Formula, Symmetry, Case, Method, Remark, ¹⁷⁷Hf isotropic hyperfine parameter a_iso [MHz], ¹⁷⁷Hf anisotropic hyperfine parameter b (A∥ = a + 2b) [MHz]
monoclinic hafnium dioxide, "P21/c, monoclinic", "Si_Hf–Cu_i, charge +2, spin 1/2, about C1 symmetry, nucleus: Hf with 7 O at 2.08 to 2.21 Å and 1 Cu at 2.74 Å, 2.74 Å from the atom with the most spin", DFT-HSE06, hardly checked against measurements for such a metal; the isotropic part lacks core polarization, -3.59, -0.16